{"formula": "InGaSSe", "sg": "P3m1", "case": "sheet, 2 layers", "xc": "optB88-vdW", "remark": "doubtful", "E_vac − E_CBM [eV]": 4.7}
{"formula": "(10-10)-oriented δ′-niobium(III) nitride surface", "case": "10.1 Å thick layer", "xc": "r2SCAN+rVV10", "density of states within about 0.2 eV of the Fermi energy [states/eV per atom]": 0.385}
{"formula": "SnSi2CGe2", "sg": "I-4m2", "xc": "GGA-PBEsol", "remark": "without LO-TO splitting", "ω_max(Γ) [cm^-1]": 508}
{"formula": "zinc metagermanate", "sg": "C2/m", "xc": "GGA-PBEsol", "E_f [eV per atom]": -1.6}
{"formula": "HfTa3C4", "sg": "R-3m", "case": "under +3% of biaxial strain in the (111) plane", "xc": "r2SCAN+SOC", "density of states within about 0.4 eV of the Fermi energy [states/eV per atom]": 0.317}
{"formula": "hexagonal Laves phase Os2Lu", "case": "tantalum-on-lutetium substitution (Ta_Lu), 25% Ta-doped", "xc": "r²SCAN", "density of states within about 0.4 eV of the Fermi energy [states/eV per atom]": 0.864}
{"formula": "(10-10)-oriented BiBaLi surface", "sg": "P-62m", "case": "7.3 Å thick layer", "xc": "revTPSS", "E_vac − E_CBM [eV]": 2.2}
{"formula": "AgCo3", "sg": "I4/mmm", "xc": "GGA-PBE", "unit-cell edge length a [Å]": 3.699, "length of lattice vector c [Å]": 7.371, "density ρ [g/cm^3]": 9.376, "average nearest-neighbour interatomic distance [Å]": 2.611, "minimum nearest-neighbour distance [Å]": 2.611}
{"formula": "CsCl-type TlCa", "case": "hafnium-on-calcium substitution (Hf_Ca), 3.12% Hf-doped", "xc": "GGA-PBE", "density of states within about 0.4 eV of the Fermi energy [states/eV per atom]": 0.549}
{"formula": "SrBiO2Cl", "sg": "Cmcm", "case": "(100) surface, 8.5 Å film", "xc": "r²SCAN", "average nearest-neighbour interatomic distance [Å]": 2.390, "geometric slab thickness excluding atomic radii [Å]": 8.530, "minimum nearest-neighbour distance [Å]": 2.062}
{"formula": "GaIn4Sb3As2", "sg": "Cm", "xc": "SevenNet-0 (machine-learned potential)", "bulk modulus B [GPa]": 40}
{"formula": "InGaAsP", "sg": "P3m1", "case": "(11-20) surface, 4.1 Å film", "xc": "r2SCAN+D4", "remark": "doubtful: it includes the strain energy of another functional's geometry", "surface energy γ [J/m^2]": 0.6}